Calculated properties

AgGaSnTe4 [I-4, #82] | hybrid DFT (HSE06) | calculated min. direct gap: 1.45 eV | calculated Eg^SOC: 0.93 eV | calculated minimum direct band gap with spin-orbit coupling: 1.15 eV
CoO6Sr2Ta [C2/m, #12] | hybrid DFT (HSE06) | calculated min. direct gap: 3.97 eV | calculated Eg^SOC: 3.94 eV
Ag4PbP10 [R3m] | hybrid DFT (HSE06) | calculated min. direct gap: 1.37 eV | calculated Eg^SOC: 0.70 eV | calculated minimum direct band gap with spin-orbit coupling: 1.29 eV
C42H24N4 [P-1, #2] | hybrid DFT (HSE06) | calculated min. direct gap: 0.87 eV | calculated Eg^SOC: 0.85 eV